When a Si dangling bond (backed by three O) with added S near the interface of SiO2 on Si0.75Ge0.25(001) strained to Si (3.6 Å from interface 2 on the amorphous SiO2 side) is calculated with r2SCAN (remark: one site in one model; shallow levels aren't counted; a lower structure may be missing), the stable charge from the valence band maximum to the conduction band minimum of Si0.75Ge0.25 is -1 e.